With RPBE, we obtain for substitutional Na on the Hf site (site 2 of 2) in orthorhombic NbTiHf2N4 (Pmn2_1, orthorhombic) (12.5% Na-doped) a DOS near EF (about ±0.4 eV) of 0.284 states/eV per atom.
With WC, we obtain for trigonal Al2Nb3Ti3C4 (P3m1, trigonal) a DOS near EF (about ±0.4 eV) of 0.325 states/eV per atom.
With DFT-r2SCAN, we obtain for monoclinic NiPdIr2Si4 (Pm, monoclinic) a DOS near EF (about ±0.4 eV) of 0.240 states/eV per atom.
Calculations on a neutral Li interstitial in rock-salt YSb (Fm-3m) (32-atom cell) with vdW-DF2 yield a DOS near EF (about ±0.4 eV) of 0.169 states/eV per atom.
With DFT-PBEsol, we obtain for a neutral missing As atom in tetragonal Mg2AsH (P4/mmm, tetragonal) (32 atoms/cell) a DOS near EF (about ±0.4 eV) of 0.124 states/eV per atom.
Calculations on a neutral Cr interstitial in monoclinic Cr5Te8 (C2/m, monoclinic) (26 atoms/cell) with DFT-PBEsol yield a DOS near EF (about ±0.4 eV) of 0.463 states/eV per atom, a degree of spin polarisation around EF of 40.34 %, a total magnetic moment per cell of 33.39 Bohr magnetons and a largest on-site spin moment of 2.993 Bohr magnetons.
Calculations on a neutral Si vacancy (site 2 of 14) in GeSi14C (P3m1) (48-atom cell) with DFT-PBEsol yield a DOS near EF (about ±0.4 eV) of 0.137 states/eV per atom.
Calculations on a neutral Nb antisite on the Pt site (5-fold site) in orthorhombic Pt2NbSi3 (Pmc2_1, orthorhombic) (24 atoms/cell) with DFT (LDA) yield a DOS near EF (about ±0.4 eV) of 0.348 states/eV per atom.